DFT results

| compound | symmetry | case | method | remark | tin-119 hyperfine tensor eigenvalue with the smallest absolute value [MHz] | principal ¹¹⁹Sn hyperfine coupling constant of intermediate magnitude [MHz] | largest-magnitude principal value of the ¹¹⁹Sn hyperfine tensor [MHz] |
|---|---|---|---|---|---|---|---|
| bixbyite In2O3 | Ia-3 | tin-zinc pair (Sn_In–Zn_In), charge +1, spin 1/2, on the In site with 6 O at a mean 2.19 Å and the In site with 6 O at a mean 2.19 Å, about C1 symmetry, nucleus: Sn with 6 O at 2.06 to 2.14 Å, part of the defect, 5.67 Å from the atom with the most spin | HSE | a lower, rearranged state exists; the isotropic part lacks core polarization | 1.31 | 1.73 | 1.79 |